{"formula": "Si(111), with one OH on each top Si atom", "case": "ordered monolayer of the aminosilane C22H49NSi (O-H* + R-SiMe2(NMe2) → O-SiMe2R* + HNMe2, R = octadecyl), grafting density 2.61 molecules/nm², 1 per simulation cell", "xc": "optB88-vdW on rev-vdW-DF2 geometries", "remark": "not checked against measurements", "reaction energy per molecule (from the uncoated surface and the gas, negative if favourable) [eV]": -2.80}